DFT results

L12 Pd$_3$Pt (Pm-3m) | r2SCAN (remark: doubtful: it includes the strain energy of another functional's geometry) | ΔE$_{mix}$ vs. Fm-3m Pd and Fm-3m Pt -25.89 meV atom⁻¹